Computed values

Q: What does DFT (r2SCAN) give for fcc Cu(110) with one surface Cu vacancy per cell (108 Å² surface cell) (remark: not checked against measurements)?
A: The fraction of reflected electrons with conserved in-plane wavevector is 0.86 and the proportion of electrons scattered into another band on reflection is 0.00.

Task: estimate the DFT (r2SCAN) result for hexagonal close-packed Ru(11-20) with randomly deposited, annealed C at an areal density of 7.5 atoms/nm² (mean of 2 samples, 80 Å² surface cell) (remark: not checked against measurements).
Answer: fraction of reflected electrons with conserved in-plane wavevector 0.41 and proportion of electrons scattered into another band on reflection 0.60

Task: estimate the DFT (r2SCAN) result for Si-terminated fluorite CoSi2(111) with one surface Co vacancy per cell (cut with its top layer 0.77 Å above the next (Co) layer, 147 Å² surface cell) (remark: not checked against measurements).
Answer: fraction of reflected electrons with conserved in-plane wavevector 0.60 and proportion of electrons scattered into another band on reflection 0.45

Task: estimate the DFT (r2SCAN) result for fcc Ir(100) slab with one Ti adsorbate atom per surface supercell (118 Å² surface cell) (remark: not checked against measurements).
Answer: fraction of reflected electrons with conserved in-plane wavevector 0.75 and proportion of electrons scattered into another band on reflection 0.26

Q: What does DFT (r2SCAN) give for CsCl-type NiAl(110) surface with an annealed, randomly deposited O coverage of 7.5 nm⁻² (mean of 2 samples, 93 Å² surface cell) (remark: not checked against measurements)?
A: The fraction of reflected electrons with conserved in-plane wavevector is 0.32 and the proportion of electrons scattered into another band on reflection is 0.14.